First-principles data

crystal & symmetry & method & result \\
\hline
YScAs2 & P4/mmm & r²SCAN & ε2^inter(0.5 eV) 2.1; ε2^inter(0.75 eV) 0.52; ε2^inter(1 eV) 4.6; ε2^inter(1.25 eV) 15; ε2^inter(1.5 eV) 15; ε2^inter(2 eV) 13 \\
SrAl3 & No. 194 & r²SCAN & ε2^inter(3 eV) 14; ε2^inter(5 eV) 3.8 \\
NbCuAl & I4mm & r²SCAN & ε2^inter(3 eV) 23; ε2^inter(5 eV) 11 \\
Hf2AsTe2 & R-3m & r2SCAN+rVV10 & ε2^inter(3 eV) 9.5; ε2^inter(5 eV) 9.5 \\
La2Zn & I4/mmm & r²SCAN & ε2^inter(0.5 eV) 48; ε2^inter(0.75 eV) 43; ε2^inter(1 eV) 36; ε2^inter(1.25 eV) 32; ε2^inter(1.5 eV) 29; ε2^inter(2 eV) 25 \\
LaCuZn & No. 12 & r²SCAN & ε2^inter(0.5 eV) 80; ε2^inter(0.75 eV) 52; ε2^inter(1 eV) 48; ε2^inter(1.25 eV) 34; ε2^inter(1.5 eV) 26; ε2^inter(2 eV) 18 \\
CrNiRuGa & F-43m & r²SCAN & ε2^inter(3 eV) 17; ε2^inter(5 eV) 9.2 \\
Mg6ZnSn & P4/mmm & r²SCAN & ε2^inter(3 eV) 8.6; ε2^inter(5 eV) 1.4 \\
Hf2Mn3Al & No. 194 & r²SCAN & ε2^inter(0.5 eV) 58; ε2^inter(0.75 eV) 47; ε2^inter(1 eV) 40; ε2^inter(1.25 eV) 33; ε2^inter(1.5 eV) 28; ε2^inter(2 eV) 23 \\
Y3Ag & No. 123 & r²SCAN & ε2^inter(3 eV) 8.4; ε2^inter(5 eV) 4.6 \\
L21 Ni2NbAl & - & r²SCAN & ε2^inter(3 eV) 23; ε2^inter(5 eV) 6.8 \\
LaY2Zr & No. 160 & r²SCAN & ε2^inter(3 eV) 11; ε2^inter(5 eV) 4.1 \\
LaAu4 & No. 139 & r²SCAN & ε2^inter(3 eV) 6.7; ε2^inter(5 eV) 6.7 \\
ordered ZrGe0.5Si0.5 & No. 11 & r²SCAN & ε2^inter(0.5 eV) 67; ε2^inter(0.75 eV) 51; ε2^inter(1 eV) 36; ε2^inter(1.25 eV) 30; ε2^inter(1.5 eV) 27; ε2^inter(2 eV) 18 \\
Ba2Rh2Sn2N & C2/m & r²SCAN & ε2^inter(3 eV) 8.9; ε2^inter(5 eV) 4.5 \\
SrPdZn3 & Cmcm & r²SCAN & ε2^inter(3 eV) 4.6; ε2^inter(5 eV) 3.3 \\
LiZrPt & No. 63 & r²SCAN & ε2^inter(0.5 eV) 36; ε2^inter(0.75 eV) 30; ε2^inter(1 eV) 33; ε2^inter(1.25 eV) 28; ε2^inter(1.5 eV) 25; ε2^inter(2 eV) 13 \\
Y3Pd2Cu & No. 11 & r²SCAN & ε2^inter(0.5 eV) 69; ε2^inter(0.75 eV) 55; ε2^inter(1 eV) 35; ε2^inter(1.25 eV) 26; ε2^inter(1.5 eV) 18; ε2^inter(2 eV) 13 \\
Pd4Bi3 & No. 139 & r²SCAN & ε2^inter(3 eV) 13; ε2^inter(5 eV) 8.8 \\
ScGaTe2 & No. 166 & r2SCAN+rVV10 & ε2^inter(0.5 eV) 0.04; ε2^inter(0.75 eV) 0.35; ε2^inter(1 eV) 0.64; ε2^inter(1.25 eV) 1.4; ε2^inter(1.5 eV) 3.7; ε2^inter(2 eV) 13 \\
Ca2Ni4AlSn3 & No. 115 & r²SCAN & ε2^inter(3 eV) 7.5; ε2^inter(5 eV) 6.2 \\
Mg14ZnSb & No. 38 & r²SCAN & ε2^inter(0.5 eV) 184; ε2^inter(0.75 eV) 124; ε2^inter(1 eV) 87; ε2^inter(1.25 eV) 51; ε2^inter(1.5 eV) 31; ε2^inter(2 eV) 15 \\
SrRhBN & No. 129 & r²SCAN & ε2^inter(3 eV) 6.9; ε2^inter(5 eV) 4.3 \\
ZrTi2Co2 & No. 36 & r²SCAN & ε2^inter(3 eV) 23; ε2^inter(5 eV) 9.8 \\